{"compound": "GeTa2O6", "space_group": "C2/c", "method": "r2SCAN+rVV10", "energy of formation [eV/atom]": -2.7}
{"compound": "Al31CeN32", "space_group": "P-43m", "method": "r2SCAN meta-GGA", "remark": "the magnetic order is undecided", "net moment [μB/atom]": 0.0}
{"compound": "HfY2O5", "space_group": "Pnma", "method": "r2SCAN meta-GGA", "bulk modulus [GPa]": 160}
{"compound": "Cr2GeC MAX phase", "system": "neutral V_Ge center", "method": "r2SCAN meta-GGA", "change of the net moment by a vacancy [μB]": 7.66}
{"compound": "LiCoP", "space_group": "Pnma", "method": "r2SCAN meta-GGA", "volume [Å³/atom]": 12}
{"compound": "In3SbSe3", "space_group": "Pm", "method": "r2SCAN+rVV10", "binding energy of a hydrogen-like donor [meV]": 13.3, "orbital radius of a hydrogen-like donor [Å]": 44.3, "static permittivity that screens a point charge": 12.3}
{"compound": "Mo8WRb8Sb6TeO48", "space_group": "P1", "method": "HSEsol", "volume [Å³/atom]": 15}
{"compound": "Na7O2(PO4)", "space_group": "P21", "system": "(011) surface", "method": "r2SCAN meta-GGA", "surface energy [J/m2]": 0.5}
{"compound": "Au7Sr4", "space_group": "R-3m", "method": "r2SCAN+rVV10", "mean surface energy of the equilibrium shape [J/m²]": 0.79, "share of the equilibrium shape on its main form of face [%]": 41, "flatness of the equilibrium shape": 1.32, "elongation of the equilibrium shape": 1, "sphericity of the equilibrium shape": 0.94, "formation energy of a 5 nm particle [eV per atom]": -0.560}
{"compound": "Al4ZnBaSi2", "space_group": "P4/mmm", "method": "r2SCAN meta-GGA", "density [g/cm³]": 3.64, "cohesive energy [eV/atom]": 3.61, "states at Fermi level [per eV per atom]": 0.211}
{"compound": "CuCs3Si4", "space_group": "P-4m2", "method": "HSE06 hybrid DFT", "calculated band gap [eV]": 1.2}
{"compound": "TiGa2Se4", "space_group": "P3m1", "method": "HSE06 hybrid DFT", "calculated least direct gap [eV]": 0.83, "calculated band gap with spin-orbit coupling [eV]": 0.46, "density [g/cm³]": 4.48, "energy above competing phases [meV/atom]": 25}
{"compound": "CaAl2ThO6", "space_group": "P21/m", "method": "r2SCAN meta-GGA", "volume [Å³/atom]": 11}
{"compound": "w-BN", "method": "r2SCAN+rVV10, without spin-orbit coupling, at 300 K", "density-of-states mass of the electrons [mₑ]": 0.66, "density-of-states mass of the holes [mₑ]": 1.49}
{"compound": "Al3SbTe3", "space_group": "Pc", "method": "r2SCAN+rVV10", "energy of formation [eV/atom]": -0.4}
{"compound": "FeGa(AsO4)2", "space_group": "P3221", "method": "r2SCAN+U", "bulk modulus [GPa]": 31}